formula; case; functional; remark; log10 of the forward rate constant in s⁻¹ (200 °C, per site at unit coverages); log10 of the forward rate constant in s⁻¹ (300 °C, per site at unit coverages); log10 of the forward rate constant in s⁻¹ (400 °C, per site at unit coverages); log10 of the backward rate constant in s⁻¹ (300 °C, per site at unit coverages)
reaction Ir(MeCp)(cod)* + O* → Ir(MeCp)* + cyclo[CH(O)CH2CH2CHCHCH2CH2CH]* on Ir(100); cod: 1,5-cyclooctadiene; harmonic transition-state theory on r2SCAN+rVV10//rev-vdW-DF2; "the same calculation in rev-vdW-DF2 missed its lab check on barriers; the path may rise further; only an estimate, as no saddle converged; further bonds break past the saddle"; -11.4; -6.9; -3.8; -36.8